Ga3N2P [No. 146], point defect Mn_Ga (next to 3 N and 1 P), substituted fraction x = 1/24
functional: r2SCAN meta-GGA
net spin moment of the cell: 4 μB
largest spin moment on one atom: 3.739 μB

MgZnSSe [No. 8], point defect P_Se (next to 4 Zn), 11.1% P substitution
functional: HSE06 hybrid DFT
remark: doubtful
net spin moment of the cell: 1 μB

ramsdellite TiO2, point defect P_O (site 1 of 2), substituted fraction x = 1/16
functional: DFT (PBEsol)
remark: doubtful: the moment doesn't fit the electron count, so bands are partly filled on this k-mesh
net spin moment of the cell: 0.875 μB
largest spin moment on one atom: 0.379 μB

TeBr4 [No. 15], neutral point defect V_Br (1-fold site), 30-atom simulation cell
functional: rVV10
remark: doubtful: it relaxed to a cell whose proportions differ from the given one's by over 8%
net spin moment of the cell: 1 μB
largest spin moment on one atom: 0.331 μB

Ta2VO6 [P42/mnm], Pt substituting for Ta, 1 in 8
functional: r2SCAN meta-GGA
remark: not the ground state; doubtful: the moment doesn't fit the electron count, so bands are partly filled on this k-mesh
net spin moment of the cell: 10.33 μB
largest spin moment on one atom: 2.037 μB

Ba4Ta2O9 [No. 176], point defect H_O (5-fold site), substituted fraction x = 1/18
functional: optB86b-vdW
net spin moment of the cell: 1 μB
largest spin moment on one atom: 0.244 μB

In2Ga4PAs5 [No. 156], point defect Ge_In (next to 1 As and 3 P), substituted fraction x = 1/8
functional: PBEsol+D3
remark: doubtful
net spin moment of the cell: 0.257 μB
largest spin moment on one atom: 0.039 μB

WMoS2Te2 [No. 160], point defect Cr_Mo, substituted fraction x = 1/4
functional: r2SCAN+rVV10
remark: doubtful
net spin moment of the cell: 0.222 μB
largest spin moment on one atom: 1.922 μB